compound, symmetry, functional, remark, net spin moment [μ_B/atom]
magnesium oxalate (MgC2O4), "P21/c, No. 14", r²SCAN, -, 0.0
HoPt7Sb2, "I4/mmm, No. 139", r²SCAN, 4f moments left out, 0.0